DFT results

When a neutral Se-site vacancy (site 1 of 3) in HfTiSe₃Te [#6] (24-atom cell) is calculated with r2SCAN, the density of states within about 0.4 eV of the Fermi energy is 0.462 states/eV per atom.
When Zr substituting for Ti in TiMo2Al8 [Cm] (1 in 5) is calculated with PBEsol, the density of states within about 0.4 eV of the Fermi energy is 0.442 states/eV per atom.
We ran HSE06 on a neutral Se-site vacancy in Y₈PtSe₃S₄ [#166] (32-atom cell) and found that its density of states within about 0.4 eV of the Fermi energy is 0.416 states/eV per atom.
When a neutral H interstitial in Ba₄SrSn₃O₁₂ (barium strontium tin oxide) [#229] (40-atom cell) is calculated with LDA, the density of states within about 0.4 eV of the Fermi energy is 0.705 states/eV per atom.
When a neutral Nb-site vacancy (site 2 of 6) in intermetallic Nb₁₄WRh [#65] (32-atom cell) is calculated with r²SCAN+SOC, the density of states within about 0.4 eV of the Fermi energy is 1.027 states/eV per atom.
We ran LDA on a Sb-on-Sn substitution in Sn₂GeTe₄ [#2] (1 in 10) and found that its density of states within about 0.4 eV of the Fermi energy is 0.402 states/eV per atom.
When LiCa₂RuO₆ (lithium calcium ruthenium oxide) [#14] is calculated with r2SCAN, the density of states within about 0.4 eV of the Fermi energy is 0.336 states/eV per atom, the degree of spin polarisation around EF is 82.02 % and the largest atomic spin magnetic moment is 0.630 Bohr magnetons.
When a neutral Pt-site vacancy in Ba₂Pt₆GaAs (barium platinum gallium arsenide) [#166] (30-atom cell) is calculated with r2SCAN, the density of states within about 0.4 eV of the Fermi energy is 0.331 states/eV per atom.
We ran BEEF-vdW on neutral antisite Cu on the Sc sublattice in CaScCu₂Ge₂ (calcium scandium copper germanide) [#164] (24-atom cell) and found that its density of states within about 0.4 eV of the Fermi energy is 0.402 states/eV per atom.
When a neutral Pt-on-Al antisite in MgPt2Al [P4/mmm] (32-atom cell) is calculated with r²SCAN+SOC, the density of states within about 0.4 eV of the Fermi energy is 0.241 states/eV per atom.
We ran HSE06 on a neutral Sc-site vacancy (site 1 of 2) in intermetallic ScAuGa [#187] (36-atom cell) (remark: doubtful) and found that its density of states within about 0.4 eV of the Fermi energy is 0.320 states/eV per atom.
When a Mo-on-Au substitution in AuCu I (1 in 16) is calculated with PBEsol, the density of states within about 0.4 eV of the Fermi energy is 0.385 states/eV per atom.
When Au10Zn2Bi [P-1] is calculated with PBEsol, the density of states within about 0.4 eV of the Fermi energy is 0.349 states/eV per atom.
When intermetallic Sr₂Au₄Ga₃Al [#115] is calculated with rev-vdW-DF2, the density of states within about 0.4 eV of the Fermi energy is 0.441 states/eV per atom.
When LTO lanthanum cuprate is calculated with SG4, the density of states within about 0.4 eV of the Fermi energy is 0.154 states/eV per atom.
When a neutral C interstitial in Sn5Ge6C [Cm] (36-atom cell) is calculated with HSE06, the density of states within about 0.4 eV of the Fermi energy is 0.042 states/eV per atom.